Crystal  Space group  measured  Theory  Result
Mg(BF4)F  C2/c  -  DFT-r2SCAN  calculated VBM–CBM gap 8.48 eV
Ca₂BaO₃(101̄3) surface  P3̄m1  -  DFT-r2SCAN  surface energy per unit area 0.65 J m-2
Hf₄CN₃  R3̄m  -  DFT-PBEsol  crystal density 13.70 g/cm³; formation energy with respect to competing phases 16 meV per atom; DOS at EF 0.27 per eV per atom
GeAs₂Te₄  R3̄m  -  r2SCAN+rVV10  net magnetic moment μ 0.00 μ_B/atom
hexagonal pentatitanium trisilicide(112̄2) surface  -  Ti5Si3 (P63/mcm): work function = 3.71 eV  DFT-r2SCAN  workfunction 3.91 eV
SnCdCu₂Se₃S  Cm  -  DFT-HSE06  calculated smallest valence-to-conduction band separation at the same k-point 0.74 eV; calculated Eg (with SOC) 0.68 eV
MoBi₆O₁₂  R3̄  -  DFT-r2SCAN  shear modulus G 28 GPa; Young's modulus 73 GPa
VCdO₃  Pnma  -  PBEsol+DMFT at 600 K  magnetic-ion share of the DOS at whichever edge of that gap has the smaller share 83 %